Within DFT-r2SCAN, orthorhombic O<sub>4</sub>Pr<sub>4</sub>Se<sub>3</sub> (Amm2) is found to have a maximum phonon frequency of 552 cm⁻¹, a maximum ω<sub>LO</sub>(Γ) of 519 cm⁻¹, a phonon band center of 227 cm⁻¹, a Debye temp. (from avg. phonon frequency) of 436 K, a widest gap in the phonon density of states of 79 cm⁻¹ and a zero-point vibrational energy (ZPVE) of 42.3 meV/atom.
Ga2SiSe (I-42d) was studied in DFT-r2SCAN, where its maximum phonon frequency equals 417 cm⁻¹, its maximum ω<sub>LO</sub>(Γ) equals 417 cm⁻¹, its phonon band center equals 198 cm⁻¹, its Debye temp. (from avg. phonon frequency) equals 380 K, its widest gap in the phonon density of states equals 108 cm⁻¹ and its zero-point vibrational energy (ZPVE) equals 36.8 meV/atom.
BaHfSi3O9 (P-6c2) was studied in DFT-r2SCAN, where its maximum phonon frequency equals 1127 cm⁻¹, its phonon band center equals 470 cm⁻¹, its Debye temp. (from avg. phonon frequency) equals 902 K, its widest gap in the phonon density of states equals 127 cm⁻¹, its zero-point vibrational energy (ZPVE) equals 87.4 meV/atom and its c<sub>V</sub>(298 K) equals 0.426 kJ/(kg K).
orthorhombic Pd<sub>3</sub>Te<sub>2</sub> (Cmcm) was studied in DFT-r2SCAN, where its maximum phonon frequency equals 178 cm⁻¹, its phonon band center equals 103 cm⁻¹, its Debye temp. (from avg. phonon frequency) equals 197 K, its widest gap in the phonon density of states equals 0 cm⁻¹, its zero-point vibrational energy (ZPVE) equals 19.1 meV/atom and its c<sub>V</sub>(298 K) equals 0.212 kJ/(kg K).